Calculated properties

| Compound | Space group | Method | Remark | Energy of formation [eV/atom] |
|---|---|---|---|---|
| Ni2PtS3Te3 | R3 | MACE-MPA-0 (machine-learned potential) | doubtful: it includes the strain energy of another functional's geometry | -0.22 |